Computed values

Within r2SCAN, La₄PdPtN₄ in Cmmm, orthorhombic is found to have a mean Pd–neighbor distance (2 nearest neighbors) of 2.121 Å.